* (101) surface of α-cristobalite SiO2 with a single-silanol density of 4.9 nm⁻², etch step (*O)2SnF2 + H2O(g) → (*O)SnF2(OH) + *OH (H2O breaking the Sn-O back bond; once the site has reacted with 1 HF; Sn in place of the reacting Si atom; the site also has a dative bond to *OH), cell area 1.63 nm²: r2SCAN+rVV10 (remark: the saddle covers only part of the step; charges from the smooth valence density) combined Bader charge at the saddle point of the atoms originally in the gas phase 0.06 e